Simulation summary

Hf2Mn3Ir(10-10) (P6_3/mmc, No. 194) by DFT-r2SCAN → surface energy per unit area 2.0 J/m^2
beta-Na2U2O7(1 0 0) by DFT-r2SCAN → surface energy per unit area 0.5 J/m^2